First-principles data

compound	symmetry	case	method	mean atomic volume [Å³/atom]
BaPt2Zn2	I4/mmm, #139	3 GPa	SG4	20
LaNi2PC	Cmcm	-	HISS+SOC	14